## Bi2Mn2O3Se2 (space group I4/mmm)
DFT-HSE06 results
theoretical least direct gap: 1.78 eV

## Zr2TiO6 (space group P2_12_12_1)
DFT-r2SCAN results
theoretical least direct gap: 3.74 eV

## aluminum orthoborate (space group C2/c)
DFT-HSE06 results
theoretical least direct gap: 8.35 eV

## PbNdMgOsO6 (space group P2_1)
DFT-HSE06 results
remark: 4f levels left out
theoretical least direct gap: 2.57 eV

## BeB2CN4 (space group I-42m)
DFT-HSE06 results
theoretical least direct gap: 5.58 eV

## KMn3Fe2O8(OH)3 (space group P6_3/m)
r2SCAN+U results
theoretical least direct gap: 2.05 eV

## ilmenite-type calcium metaplumbate
DFT-HSE06 results
theoretical least direct gap: 3.04 eV
theoretical band gap with spin-orbit coupling: 2.82 eV

## KBa2SrCrTiRu2O12 (space group P2_1/m)
DFT-HSE06 results
theoretical least direct gap: 1.82 eV

## K2BaMgI6 (space group Cmc2_1)
DFT-HSE06 results
theoretical least direct gap: 4.41 eV
theoretical band gap with spin-orbit coupling: 4.25 eV

## Lu2CuFeO5 (space group R3m)
r2SCANh results
theoretical least direct gap: 1.87 eV
density: 7.72 g/cm³
energy above competing phases: 37 meV/atom

## nickel ferrite (space group Ima2)
r2SCAN+U results
theoretical least direct gap: 2.24 eV

## SrB2O3(OH)2 (space group P2_1/c)
DFT-HSE06 results
theoretical least direct gap: 7.64 eV

## MgBeS2 (space group Pnma)
r2SCAN+rVV10 results
theoretical least direct gap: 3.93 eV

## MoAgSbS (space group P6_3mc)
DFT-HSE06 results
theoretical least direct gap: 1.13 eV

## NaInTe2 (space group I-42d)
DFT-HSE06 results
theoretical least direct gap: 2.12 eV

## Ge2V3S6 (space group R-3)
DFT-HSE06 results
theoretical least direct gap: 2.45 eV

## LiAl3Si2N6 (space group Pmc2_1)
DFT-HSE06 results
theoretical least direct gap: 5.52 eV
density: 3.18 g/cm³
energy above competing phases: 37 meV/atom

## MgSc2O4 (space group Fd-3m)
DFT-HSE06 results
theoretical least direct gap: 5.73 eV

## PdGeTeO6 (space group P312)
DFT-HSE06 results
theoretical least direct gap: 3.45 eV

## AlZrMoS5 (space group C2/m)
r2SCAN+rVV10 results
theoretical least direct gap: 0.13 eV

## Fe2AlO4 (space group Imma)
r2SCAN+U results
theoretical least direct gap: 0.68 eV

## sulfur (space group P3_121), spin polarisation off
r2SCAN+rVV10 results
theoretical least direct gap: 2.47 eV

## ordered BaSn0.5Ge0.5O3 (space group P-3m1)
DFT-r2SCAN results
theoretical least direct gap: 3.79 eV

## Be7Si2O11 (space group Pna2_1)
DFT-HSE06 results
theoretical least direct gap: 8.29 eV